Computed values

We ran HSE12 on Mo5CrTa6 (Immm) (+3% biaxial strain in the (010) plane, other dimensions held) and found that its average DOS within approximately ±0.4 eV of the Fermi level is 0.699 states/eV per atom. When orthorhombic perovskite SnSrO3 (Pnma) (+3.6% shear strain between [001] and [010]) is calculated with r2SCAN+D3(BJ)-ATM, the effective mass of electrons is 0.36 m_0.